Q: What does r2SCAN+U give for the palladium vanadium fluoride PdVF6 [No. 2]?
A: The bulk modulus is 30 GPa.

Task: estimate the r2SCAN+rVV10 result for Gd2H2Br3Cl [No. 156].
Answer: Br 4p-band center vs. VBM (occupied states) -1.91 eV, chlorine 3p occupation number per atom 5.4 and Cl 3p-band center vs. VBM (occupied states) -2.70 eV

Q: What does r2SCAN give for the Y-Ni-Zn compound Y3Ni3Zn [No. 63]?
A: The (ρλ)_max (worst transport axis) is 34.1 ×10⁻¹⁶ Ω m².

Q: What does r2SCAN give for the gold tin antimonide Au4SnSb [No. 1]?
A: The bulk modulus is 92 GPa.

Measurements on LiNO2(H2O) (phase not stated) find a density of 1.615 g/cm³ (273 K).
Q: What does r2SCAN+rVV10 give for LiNO2·H2O [No. 14]?
A: The G is 9.7 GPa, the E is 25.6 GPa, the Poisson's ratio ν is 0.32, the density ρ is 1.72 g/cc, the K is 20.4 GPa and the universal anisotropy factor AU is 4.8.

Task: estimate the r2SCAN result for Rh4SnSi3 [Pm].
Answer: electronic density of states N(EF) with SO coupling 0.45 per eV per atom

Task: estimate the r2SCAN result for the Ba-Au-Al compound Ba2Au3Al [No. 25] (remark: metallic, and in good metals electrons carry most of the heat).
Answer: B/G ratio 2.91, longitudinal sound velocity 2.85 km/s, shear wave velocity 1.38 km/s, mean acoustic wave velocity 1.56 km/s, θD 152 K and glass limit of κ_lat 0.34 W/m·K

Task: estimate the r2SCAN+U result for the manganese hafnium oxide MnHfO3 [No. 148].
Answer: Mn-site μ_spin magnitude (incl. SOC) 4.23 μ_B

Task: estimate the r2SCAN+SOC result for the Y-Co-Ga compound YCo5Ga7 [No. 44].
Answer: magnetic polarization J (spin only) 0.42 T

Q: What does r2SCAN+rVV10 give for C7H10N2O2 [No. 2]?
A: The energy separation between the two highest valence bands is 0.03 eV.

Task: estimate the r2SCAN result for K3Ge2Nb3O13 [P-62m].
Answer: mean Bader charge on potassium atoms 0.87 e, mean Bader charge on germanium atoms 2.50 e, mean Bader charge on niobium atoms 2.94 e and mean Bader charge on oxygen atoms -1.26 e

Task: estimate the r2SCAN+rVV10 result for the lanthanum antimonide La2Sb [No. 129].
Answer: electronic density of states N(EF) with SO coupling 0.61 per eV per atom

Q: What does r2SCAN give for the Sr-Ca-Pd-Pt compound SrCa2Pd2Pt7 [No. 166]?
A: The volume is 19 Å³ per atom.

Q: What does r2SCAN give for the rubidium magnesium aluminum sulfide RbMgAlS3 [No. 63]?
A: The rubidium 4p occupation number per atom is 6.0, the Rb 4p-band center vs. VBM (occupied states) is -10.26 eV, the aluminum 3p occupation number per atom is 1.7, the sulfur 3p occupation number per atom is 5.1 and the S 3p-band center vs. VBM (occupied states) is -1.82 eV.

Task: estimate the r2SCAN+U result for NaMn(SO4)2 [No. 2].
Answer: dNN(S–O) 1.44 Å, dNN(Mn–O) 1.91 Å and dNN(Na–O) 2.36 Å

Q: What does r2SCAN give for Hf2Fe2CoRhAl2 [P-4m2]?
A: The cohesive energy with SOC is 5.31 eV/atom.

Q: What does r2SCAN+rVV10 shifted to the HSE06 gap give for the potassium thallium bromide K4TlBr5 [No. 71]?
A: The refractive index at 589 nm for light polarized along a is 1.77, the refractive index nb at 589 nm is 1.81 and the nc(589 nm) is 1.77.

Task: estimate the r2SCAN result for the Sc-Mg-Cu compound Sc3MgCu2 [No. 123].
Answer: (ρλ)_max (worst transport axis) 15.8 ×10⁻¹⁶ Ω m²

Task: estimate the r2SCAN result for the Zr-In compound Zr13In3 [No. 38].
Answer: bare plasma frequency ωpl 2.58 eV, r.m.s. Fermi speed 2.41 ×10⁵ m/s, product of resistivity and mean free path 18.8 ×10⁻¹⁶ Ω m², ωp,min 1.95 eV, maximum Drude plasma frequency 2.93 eV and ρ0λ along the best axis 15.0 ×10⁻¹⁶ Ω m²

Q: What does r2SCAN+SOC give for monoclinic SiP2O7?
A: The magnitude of the valence-band spin splitting is 0.00 meV, the spin-splitting parameter α of the valence band is 0.00 eV Å, the spin-orbit-induced spin splitting in the conduction band is 0.00 meV and the spin-splitting coefficient αCB is 0.00 eV Å.

Q: What does r2SCAN give for the Fe-Rh-Pd compound Fe4Rh3Pd [No. 123]?
A: The ⟨V_Bader⟩(Fe) is 10.5 Å³, the ⟨V_Bader⟩(Rh) is 16.7 Å³ and the ⟨V_Bader⟩(Pd) is 16.3 Å³.

Q: What does r2SCAN give for PdSc6Se3S2 [No. 12]?
A: The electric field gradient (EFG) Vzz at sulfur nuclei is -0.24 ×10²¹ V/m², the (Vxx − Vyy)/Vzz at the S site is 0.22, the unsigned quadrupole coupling constant (QCC) of S is 0.397 MHz and the highest S NQR frequency is 0.200 MHz.

Q: What does r2SCAN give for Cm2Zr2O7 [No. 227]?
A: The spacing between the uppermost valence band and the next one of like spin is 0.10 eV.

Q: What does r2SCAN give for the lanthanum platinum germanide La3Pt3Ge [No. 12]?
A: The volume is 24 Å³ per atom.